Simulation summary

r2SCAN+rVV10 run on amorphous silicon nitride with excess silicon and 13 at.% incorporated H (SiN:H, simulated as Si₅₂N₅₆H₁₆), reaction Si-H + NH3 → Si-NH2 + H2 of one molecule with one Si-H bond, at one 1.48 Å bond picked as typical, with the attacked Si bonded to H at 1.48, N at 1.75, N at 1.77 and Si at 2.41 Å, and the leaving H to 1 Si, in the product (remark: the glass is a bond-switching model; other bonds change too) finished: Bader charge of the attacked Si = 2.10 e, Bader charge of the molecule's N = -1.67 e
r2SCAN+rVV10 run on amorphous SiO₂ (OH/Si = 1/6, modeled as Si₃₆O₇₅H₆), reaction Si-O + H2S → Si-SH + H-O of one molecule with one Si-O bond, at one typical 1.61 Å bond of the attacked SiO4 unit, leaving O shared by 2 Si with a bond angle of 156°, transition-state values (remark: the glass is a bond-switching model) finished: Bader charge of the attacked Si = 3.15 e, Bader charge of the leaving O = -1.51 e, Bader charge of the molecule's S = -0.52 e, Bader charge of the transferred H = 0.44 e
r2SCAN+rVV10 run on methyl-terminated OSG (SiCOH) with Me/Si ≈ 0.33 (Si₃₀C₁₀O₅₅H₃₀ cell), reaction Si-CH3 + H2S → Si-SH + CH4 of one molecule with one Si-CH3 bond, transition-state structure for one Si–C bond (initially 1.84 Å) chosen for its low-lying TS, where the attacked Si has 3 O and 1 C neighbors and the leaving C has 3 H and 1 Si, at 111°, 111° and 111° to the bond (remark: the glass is a bond-switching model) finished: Bader charge of the attacked Si = 3.14 e, Bader charge of the leaving C = -0.55 e, Bader charge of the molecule's S = -0.50 e, Bader charge of the transferred H = 0.13 e
r2SCAN+rVV10 run on a-Zn₂SiO₄, reaction Si-O + H2 → Si-H + H-O of one molecule with one Si-O bond, at one 1.65 Å bond picked for a low product, with the attacked Si bonded to 4 O, and the leaving O to 1 Si and 2 Zn at angles of 91° and 111° to the bond, with the molecule beside it, before it reacts (remark: a learned potential made the glass) finished: Bader charge of the attacked Si = 3.22 e, Bader charge of the leaving O = -1.46 e, Bader charge of the molecule's attacking H = -0.03 e, Bader charge of the transferred H = 0.03 e
r2SCAN+rVV10 run on silicon (amorphous, hydrogenated, 10 at.% H, cell formula H₁₂Si₁₀₈), reaction Si-H + HCl → Si-Cl + H2 of one molecule with one Si-H bond, at one 1.49 Å bond picked for a low transition state, with the attacked Si bonded to H at 1.49, Si at 2.34, Si at 2.36 and Si at 2.37 Å, and the leaving H to 1 Si, with the molecule beside it, before it reacts (remark: a learned potential made the glass) finished: Bader charge of the attacked Si = 0.62 e, Bader charge of the leaving H = -0.64 e, Bader charge of the molecule's Cl = -0.39 e, Bader charge of the transferred H = 0.33 e
r2SCAN+rVV10 run on amorphous SiOₓ with x = 1.75 (modelled as Si40O70), reaction Si-O + HBr → Si-Br + H-O of one molecule with one Si-O bond, at one 1.63 Å bond picked as typical, with the attacked Si bonded to 3 O and 1 Si, and the leaving O to 2 Si at an angle of 147° to the bond, before the molecule comes (remark: the glass is a bond-switching model) finished: Bader charge of the attacked Si = 2.40 e, Bader charge of the leaving O = -1.64 e
r2SCAN+rVV10 run on carbon-bridged OSG (SiCOH) with bridging CH₂:O = 1:3 (model Si₃₂C₁₆O₄₈H₃₂), reaction Si-C + CH3OH → Si-OCH3 + H-C of one molecule with one Si-C bond, cleavage product of one typical scissile bond (1.86 Å), from attack at Si bearing 2 O and 2 C, leaving-group C attached to 2 H and 2 Si at 108°, 110° and 118° to the original bond (remark: the glass is a bond-switching model) finished: Bader charge of the attacked Si = 3.14 e, Bader charge of the leaving C = -0.75 e, Bader charge of the molecule's O = -1.40 e, Bader charge of the transferred H = 0.01 e
r2SCAN+rVV10 run on amorphous SiOCN (hydrogen content 11 at.%, cell composition Si₄₀O₄₀N₁₈C₁₀H₁₄), reaction Si-O + HCl → Si-Cl + H-O of one molecule with one Si-O bond, selected typical bond: 1.62 Å, target Si coordination: 3 O and 1 N, leaving O coordination: 2 Si, bond angle at that O: 120°, reported for the reaction's final state (remark: the glass is a bond-switching model; the attacked bond doesn't fully break) finished: Bader charge of the attacked Si = 3.17 e, Bader charge of the leaving O = -1.54 e, Bader charge of the molecule's Cl = -0.74 e, Bader charge of the transferred H = 0.69 e
r2SCAN+rVV10 run on porous OSG (SiCOH) with CH3/Si = 2/3 (Si₂₇C₁₈O₄₅H₅₄ cell), reaction Si-CH3 + H2S → Si-SH + CH4 of one molecule with one Si-CH3 bond, at one 1.84 Å bond picked for a low product, with the attacked Si bonded to 3 O and 1 C, and the leaving C to 3 H and 1 Si at angles of 109°, 111° and 113° to the bond, in the product (remark: the glass is a bond-switching model) finished: Bader charge of the attacked Si = 3.13 e, Bader charge of the molecule's S = -0.71 e
r2SCAN+rVV10 run on hydrogenated amorphous SiC with 42 atomic percent hydrogen (simulated as Si₄₀C₄₄H₆₀), reaction Si-CH3 + H2S → Si-SH + CH4 of one molecule with one Si-CH3 bond, at one 1.87 Å bond picked for a low transition state, with the attacked Si bonded to 1 H and 3 C, and the leaving C to 3 H and 1 Si at angles of 107°, 112° and 114° to the bond, in the product (remark: the glass is a bond-switching model) finished: Bader charge of the attacked Si = 2.64 e, Bader charge of the molecule's S = -0.64 e
r2SCAN+rVV10 run on Si₄₂C₁₀O₆₄ model of amorphous silicon oxycarbide containing 9 at.% carbon and no hydrogen, reaction Si-C + HBr → Si-Br + H-C of one molecule with one Si-C bond, at one 1.85 Å bond picked as typical, with the attacked Si bonded to 3 O and 1 C, and the leaving C to 4 Si at angles of 106°, 114° and 122° to the bond, with the molecule beside it, before it reacts (remark: the glass is a bond-switching model) finished: Bader charge of the attacked Si = 3.14 e, Bader charge of the leaving C = -2.76 e, Bader charge of the molecule's Br = -0.14 e, Bader charge of the transferred H = 0.16 e
r2SCAN+rVV10 run on hydrogenated amorphous silicon carbon nitride (SiCN:H) with 21 at.% H (model composition Si₄₆N₃₂C₂₆H₂₈), reaction Si-C + H2 → Si-H + H-C of one molecule with one Si-C bond, for a single bond of 1.91 Å chosen as representative, the attacked Si having 2 N and 2 C nearest neighbours and the leaving C having 1 H and 3 Si at 97°, 112° and 127° to the bond, molecule adjacent prior to reaction (remark: the glass is a bond-switching model) finished: Bader charge of the attacked Si = 2.91 e, Bader charge of the leaving C = -2.11 e, Bader charge of the molecule's attacking H = 0.01 e, Bader charge of the transferred H = -0.02 e
r2SCAN+rVV10 run on a-Si₄O₅N₂, reaction Si-N + HBr → Si-Br + H-N of one molecule with one Si-N bond, at one 1.73 Å bond picked as typical, with the attacked Si bonded to 2 O and 2 N, and the leaving N to 3 Si at angles of 107° and 129° to the bond, before the molecule comes (remark: a learned potential made the glass) finished: Bader charge of the attacked Si = 3.18 e, Bader charge of the leaving N = -2.31 e
r2SCAN+rVV10 run on amorphous ZrSiO4, reaction Si-O + H2 → Si-H + H-O of one molecule with one Si-O bond, at one 1.64 Å bond picked as typical, with the attacked Si bonded to 4 O, and the leaving O to 2 Si at an angle of 120° to the bond, before the molecule comes (remark: a learned potential made the glass) finished: Bader charge of the attacked Si = 3.25 e, Bader charge of the leaving O = -1.62 e